Simulation summary

Task: estimate the r2SCAN ΔSCF on r2SCAN+rVV10 geometries result for an N atom (bonded to H and 2 C; donating an H bond to F) of intact adsorbed imidazole on F-terminated amorphous SiO2 (4.1 F nm⁻²) (adsorbate coverage of 0.69 per nm²) (remark: not checked against measurements; one small patch, and a learned potential made the glass; the surface is metastable, as it has a lower form).
Answer: core-level N 1s binding-energy shift (relative to N bonded to H and 2 C in gaseous imidazole) 1.09 eV, initial-state part of the N 1s shift (relative to N bonded to H and 2 C in gaseous imidazole) 2.03 eV and final-state (screening) part of the N 1s shift (relative to N bonded to H and 2 C in gaseous imidazole) -0.94 eV

Q: What does PBEsol ΔSCF on r2SCAN geometries give for the aluminum–carbon complex (AlSi–CSi) in beta-Si3N4 (charge -1, atom: N with 1 C at 1.45 Å, 1 Si at 1.73 Å and 1 Al at 1.86 Å, 1.4 Å from the defect) (remark: such values missed their lab check)?
A: The N 1s BE shift referenced to the same crystallographic site in the pristine host is -0.62 eV and the N 1s core-level shift with respect to the site-averaged pristine bulk value is -0.91 eV.

Q: What does r2SCAN ΔSCF on r2SCAN+rVV10 geometries give for an N atom (in C6H18HfN3; bonded to 2 C and Hf, and to Hf of the surface; one of 2 alike) of reacted Hf(NMe2)4 (split into C6H18HfN3 (on Hf and O) and C2H7N (with H from the slab, with no bond to the surface)) on OH-terminated m-HfO2(-111) (terminal OH: 2.3 nm⁻², bridging OH: 2.3 nm⁻²) (adsorbate coverage of 0.76 per nm²) (remark: not checked against measurements; other products may be lower)?
A: The ΔEB(N 1s) vs. N bonded to 2 C and 1 Hf in Hf(NMe2)4(g) is 0.10 eV, the initial-state contribution to ΔCEBE(N 1s) w.r.t. N bonded to 2 C and Hf in an isolated Hf(NMe2)4 molecule is 1.18 eV and the N 1s binding-energy shift due to final-state effects, relative to nitrogen bonded to 2 C and Hf in gaseous tetrakis(dimethylamido)hafnium is -1.08 eV.